rhombohedral LiCo3CrS5 (R-3m, No. 166) | r2SCAN meta-GGA | total magnetic moment per atom: 0.0 Bohr magnetons per atom
orthorhombic Li4BeO3 (C2221, No. 20) | r2SCAN meta-GGA | total magnetic moment per atom: 0.0 Bohr magnetons per atom
rhombohedral CaBi2Se2S2 (R-3m, No. 166) | HSE06+D3 | total magnetic moment per atom: 0.0 Bohr magnetons per atom
tetragonal VMnFe4Si2 (I41/amd, No. 141) | DFT (PBE) | total magnetic moment per atom: 0.5 Bohr magnetons per atom
trigonal Sc2ZrP2 (P-3m1, No. 164) | rev-vdW-DF2 | total magnetic moment per atom: 0.0 Bohr magnetons per atom
KZr2Ga2Te2 (I4/mmm) | r2SCAN meta-GGA | total magnetic moment per atom: 0.0 Bohr magnetons per atom
orthorhombic Cs2Hg3S4 (Ibam, No. 72) | r2SCAN+rVV10 | total magnetic moment per atom: 0.0 Bohr magnetons per atom
hexagonal Mg3CdS4 (P63mc, No. 186) | HSE06 hybrid DFT | total magnetic moment per atom: 0.0 Bohr magnetons per atom
triclinic AgPtF6 (P-1, No. 2) | r2SCAN+rVV10 | total magnetic moment per atom: 0.0 Bohr magnetons per atom
Mn7As8 (P-3m1) | r2SCAN meta-GGA | total magnetic moment per atom: 1.6 Bohr magnetons per atom
tetragonal EuLuN2 (P4/nmm, No. 129) | r2SCAN meta-GGA | total magnetic moment per atom: 1.5 Bohr magnetons per atom
orthorhombic Ba2ZnS3 (Pnma, No. 62) | r2SCAN+rVV10 | total magnetic moment per atom: 0.0 Bohr magnetons per atom